DFT results

DFT (PBE) run on rhombohedral perovskite potassium niobate, +1.6% biaxial strain parallel to (0001), zero out-of-plane strain (remark: doubtful) finished: orientationally averaged effective hole mass (harmonic average) = 1.779 m_0
r²SCAN+D3(BJ) run on antifluorite lithium telluride (Fm-3m), at p = 1 GPa finished: orientationally averaged effective hole mass (harmonic average) = 0.474 m_0